Calculated properties

With PBEsol, we obtain for barium europium fluoride (BaEuF4) in R-3m an energy to lift an f electron into the empty bands, in the Hubbard-I limit of 3.3 eV.

Calculations on sodium samarium bromide (Na3SmBr6) in R-3 with PBEsol yield an energy to lift an f electron into the empty bands, in the Hubbard-I limit of 7.5 eV.